Task: estimate the r2SCAN result for Pd₂Si (space group No. 129).
Answer: bulk elastic modulus 177 GPa

Task: estimate the r2SCAN+rVV10 result for C₈H₁₄O₁₂Sr₂ (space group No. 14).
Answer: bulk elastic modulus 41 GPa

Q: What does r2SCAN give for D-type Ho₂S₃?
A: The bulk elastic modulus is 74 GPa.

Q: What does r2SCAN give for Pd₂AuGe₄ (space group No. 166)?
A: The bulk elastic modulus is 111 GPa.

Q: What does r2SCAN give for MgZn₃W₄O₁₆ (space group No. 3)?
A: The bulk elastic modulus is 158 GPa.

Task: estimate the r2SCAN result for Cu3VTe2Se2 (space group Cmm2).
Answer: bulk elastic modulus 37 GPa

Task: estimate the r2SCAN result for CoPtZn₂ (space group No. 225).
Answer: bulk elastic modulus 161 GPa

Task: estimate the r2SCAN+U result for CaCoTe₂O₈ (space group No. 65).
Answer: bulk elastic modulus 135 GPa

Q: What does r2SCAN give for La₂Ru₃Zn (space group No. 166)?
A: The bulk elastic modulus is 122 GPa.

Task: estimate the r2SCAN result for ScMgZn4 (space group F-43m).
Answer: bulk elastic modulus 83 GPa

Task: estimate the r2SCAN result for Sc5Sn3S (space group P63/mcm).
Answer: bulk elastic modulus 83 GPa

Task: estimate the r2SCAN result for Ru2Si3 (space group Pbcn).
Answer: bulk elastic modulus 217 GPa

Task: estimate the r2SCAN result for Hf₃CAs (space group No. 63).
Answer: bulk elastic modulus 171 GPa

Q: What does r2SCAN give for Sc₄HfNi₅ (space group No. 123)?
A: The bulk elastic modulus is 123 GPa.

Q: What does r2SCAN give for Ba₂Sr₃CaMg₂Si₄O₁₆ (space group No. 156)?
A: The bulk elastic modulus is 111 GPa.

Task: estimate the r2SCAN+U result for ErCrTeO6 (space group P-31c).
Answer: bulk elastic modulus 169 GPa